Simulation summary

[r²SCAN] double perovskite LiLa2OsO6: nearest-neighbour bond length d(Os–O) = 1.96 Å, nearest-neighbour bond length d(Li–O) = 2.09 Å, nearest-neighbour bond length d(La–O) = 2.41 Å